Formula, Symmetry, Functional, Remark, Enthalpy of mixing ΔH_mix from the P3m1 end members RbCu3TeSe and RbAg3TeSe [meV/atom]
monoclinic AgCu2RbSeTe, #8, MS2, doubtful: it includes the strain energy of another functional's geometry, -6.41